{"formula": "HgZn2SSe2", "sg": "Cm", "xc": "HSEsol", "theoretical largest energy gap near the Fermi level [eV]": 1.310, "theoretical occupied-unoccupied gap [eV]": 1.310}
{"formula": "niobium cobalt telluride (NbCoTe2)", "sg": "No. 156", "case": "neutral vacancy on the Te sublattice (V(Te)) (4-fold site), 36-atom cell", "xc": "DD-RSH-CAM", "theoretical largest energy gap near the Fermi level [eV]": 0.700, "theoretical occupied-unoccupied gap [eV]": 0.700}